DFT results

| Formula | Symmetry | System | Theory | Remark | Result | experiment |
|---|---|---|---|---|---|---|
| SnGeO₂S₂ | Cmmm | 16 GPa | r2SCAN+rVV10 | doubtful | density of electronic states g(E) within roughly 0.2 eV on either side of the Fermi level 0.031 states/eV per atom | - |
| TaSiC2 | R3m | - | DFT-r2SCAN | - | ΔH_f -0.02 eV atom⁻¹ | - |
| ZrNb5C6 | C2/m | - | DFT-r2SCAN | - | density of electronic states g(E) within roughly 0.4 eV on either side of the Fermi level 0.338 states/eV per atom | - |
| In₂GaSbAs₂ | P3m1 | - | PET-OMAD-S (machine-learned potential) | - | stiffness matrix element C44 21.87 GPa | - |
| cubic AlP | - | - | GW (G0W0 from PBE) | - | calculated band gap E_g 2.39 eV | band gap = 2.45 eV (300 K) |
| GaBSb₂ | P6̄m2 | - | r2SCAN+rVV10 | doubtful | density of electronic states g(E) within roughly 0.2 eV on either side of the Fermi level 0.107 states/eV per atom | - |
| Hg₂BrI | I4mm | biaxially strained by +1% in the (110) plane | PBE0@PBE | doubtful: the k-points may have missed a band edge, or a crossing of bands | calculated minimum vertical band gap 3.644 eV | - |
| BaSrTa₂O₆ | Amm2 | uniaxial strain ∥ [100]: +2.4%, transverse dimensions constant | DFT-PBE | doubtful | strain energy 7.395 meV per atom | - |
| Ge₂SeTe | - | 2D form, +3% in-plane biaxial strain | HSE06@PBE | - | calculated band gap E_g 1.19 eV | - |
| AuCu3Ge4 | P2/m | +3% uniaxial strain along [100] | PET-OMat-S (machine-learned potential) | - | atomic volume 17.2 Å³ per atom | - |
| HfTiO4 | P-4m2 | - | DFT-r2SCAN | - | calculated minimum vertical band gap 2.802 eV | - |
| HfSi₄CGe₄ | R3m | - | PET-MAD-S 1.6 (machine-learned potential) | without LO-TO splitting | highest optical phonon frequency at Γ 756 cm-1 | - |